Crystal & System & Functional & Remark & Gibbs energy of the product complex relative to the separated reactants (25 °C) [kJ/mol] \\
\hline
aqueous cleavage of the Si-Si bond of SiH(OH)-SiH2 in the ring SiH(OH)(SiH2)5 (a cluster model of amorphous silicon) by HF & 3 further explicit waters, etchant at 1 mol/L, associative path & LC-ωPBE-D3(BJ)/SMD//B3LYP-D4 & this method missed its lab check & -73.2 \\